C dangling bond on a top-layer C_Si antisite back-bonded to three C atoms near the polar-face SiO$_2$/4H-SiC interface (model 4), 0.9 Å into the 4H-SiC from interface 1, the Si face, (0001), of 4H-SiC against SiO2, total charge 0, reaction: among the atoms of C• + NH3, a step that breaks Si-N and forms C-N by RPBE (remark: one path at one site in one model; a more direct path may be much lower; not checked against measurements) => transition-state energy relative to the isolated neutral dangling bond and gas-phase NH$_3$ 1.55 eV